DFT results

Crystal & Space group & Case & Theory & Remark & Electron effective mass [m_e] \\
\hline
rhombohedral LaAlS3 & R-3c & - & LDA & - & 0.74 \\
triclinic AgAu3Hg2O8 & P-1 & - & r²SCAN & - & 1.35 \\
Hf2Sn3S9Se & Cm & - & r2SCAN+D3(BJ) & - & 0.57 \\
trigonal Mg2Al2Se3Te2 & P-3m1 & 2D form, 1 layer & HSE06+D3 & - & 0.24 \\
trigonal Hf2ZrS3Se3 & P31m & 2D form, 3 layers & HSE06+D3 & - & 0.42 \\
rhombohedral CaZnAsCl & R-3m & 2D form, 2 layers & r2SCAN+D3(BJ) & - & 0.11 \\
hexagonal KInO2 & P6_3/mmc & - & r²SCAN & - & 0.33 \\
W2S3Te & C2/m & - & LDA & - & 0.52 \\
wurtzite aluminium nitride & P6_3mc & - & r²SCAN & - & 0.31 \\
hexagonal Te2Se & P6_3mc & 2D form, 1 layer & rVV10 & - & 0.10 \\
triclinic LiInF3 & P-1 & - & HISS+SOC & - & 0.82 \\
orthorhombic Ba4SeTe3 & Cmmm & - & LAK & doubtful & 0.41 \\